{"formula": "K2PbSiTe4", "sg": "C2/m", "case": "+1.5% biaxial strain in the (001) plane", "xc": "DFT-PBE", "length of lattice vector a [Å]": 17.09, "b [Å]": 4.279, "cell parameter along the c axis [Å]": 7.810, "crystal density [g/cm3]": 4.892, "mean nearest-neighbor separation [Å]": 3.057, "shortest Te–neighbor distance in the first coordination shell [Å]": 2.784}
{"formula": "C2TaZr", "sg": "R-3m", "xc": "DFT-PBEsol", "cell volume per atom [Å³/atom]": 11.7}